Within MACE-MPA-0 (machine-learned potential), InNbS4 (I-4) is found to have a C44 of 11.66 GPa, a polycrystalline Poisson's ratio ν (Hill average) of 0.231, a longitudinal sound speed in the polycrystalline material of 2.997 km s⁻¹, a polycrystalline transverse sound velocity of 1.773 km s⁻¹ and a ΘD (elastic) of 189.5 K.
Ni7Ge2Si2 (P3m1) was studied in SevenNet-l3i5 (machine-learned potential), where its C44 equals 22.60 GPa.